{"formula": "organosilicate glass (SiCOH) with one methyl group to three Si", "xc": "r2SCAN on r2SCAN+rVV10 cells", "remark": "the glass is a bond-switching model", "static dielectric constant": 3.27, "electronic dielectric constant": 2.07}